DFT results

| formula | functional | remark | energy relative to the P3m1 structure [meV/atom] |
|---|---|---|---|
| B3 MgS | vdW-DF-cx | doubtful: it includes the strain energy of another functional's geometry | 2.11 |